1. ZnGa2O4 (space group Imma), Al on Zn's site, in the growth that favours it most: r2SCAN with HSE06 band edges defect formation energy at mid-gap -1.28 eV
2. Cl1 Na3 O1 (space group No. 221), Cl-on-O antisite defect, in the growth limit that most favours this defect: r2SCAN with HSE06 band edges defect formation energy at mid-gap 0.53 eV
3. Sr2V0.733Ir0.267O4 (space group I4/mmm), random alloy: r2SCAN+U (remark: One of its two starts of the spins gave no result, and may have been far lower, so its energies are only upper limits) mean atomic volume 13 A^3/atom
4. alpha-quartz silicon(IV) oxide (space group No. 154), pair made of Ga substituting for Si and Ga substituting for Si: hybrid DFT (HSE06) (remark: the host may rearrange around Ga_Si–Ga_Si(+1)) pair binding energy (> 0 is attractive) for (Ga<sub>Si</sub>–Ga<sub>Si</sub>)<sup>+1</sup> from Ga<sub>Si</sub><sup>0</sup> + Ga<sub>Si</sub><sup>+1</sup> 0.96 eV
5. wurtzite magnesium telluride, I substituting for Te: r2SCAN+rVV10 with HSE06 band edges (remark: further charges may be stable) zero-phonon line for hole capture in charge state -1 3.18 eV, relaxation energy for hole capture in charge state -1 0.79 eV, mean phonon energy ħω for hole capture at q = -1 23 meV, lower limit of the Huang-Rhys parameter for hole capture at q = -1 35.0, classical hole capture barrier from the configuration coordinate diagram (initial charge -1) 1.82 eV, PL peak position for radiative hole capture by the -1 charge state 2.39 eV
6. Ge1 H2 K3 N1 O3 (011) (space group No. 2), H termination above K, from the bulk band edges: DFT (r2SCAN) valence band maximum below the vacuum level 3.8 eV
7. Al1 Pb3 Zr5 (10-11) (space group No. 193), Zr<sub>2</sub>Al termination above Pb and, on the other side, Pb termination above Zr: DFT (r2SCAN) mean E<sub>surf</sub> 1.60 J/m^2, mean tensile surface stress τ (in-plane average) 1.3 N/m
8. As1 Cd2 P3 Sn2 (space group No. 5), Al substituting for Sn: hybrid DFT (HSE06) acceptor ionization energy (0/-1) 0.02 eV, E<sub>c</sub> − ε(0/-1) 0.94 eV
9. BaTeS3 (space group Pnma), Sb on Te's site, in the growth that favours it most: r2SCAN+rVV10 with HSE06 band edges formation energy at the VBM for charge state +1 -0.04 eV, formation energy at the VBM for charge state 0 0.69 eV, formation energy at the VBM for charge state -1 1.68 eV
10. sinoite (disilicon dinitride oxide), pair made of Al substituting for Si and a N-site vacancy: PBE0 (remark: Al_Si–v_N(+2) can rearrange into a lower defect; Al_Si–v_N can rearrange into a lower defect) ε(+2/0) − E<sub>v</sub> 1.35 eV
11. Be3 Te4 Zn1 (space group No. 215), Zn-on-Te antisite defect: r2SCAN with HSE06 band edges zero-phonon line for hole capture in charge state -1 1.47 eV, relaxation energy for hole capture in charge state -1 0.30 eV, mean phonon energy ħω for hole capture at q = -1 43 meV, lower limit of the Huang-Rhys parameter for hole capture at q = -1 7.0, classical hole capture barrier from the configuration coordinate diagram (initial charge -1) 1.14 eV, PL peak position for radiative hole capture by the -1 charge state 1.17 eV
12. Bi2 O6 Te1 (space group No. 14), Sb substituting for Te: r2SCAN with HSE06 band edges full width at half maximum of the emission band at 300 K for electron capture at charge 0 0.66 eV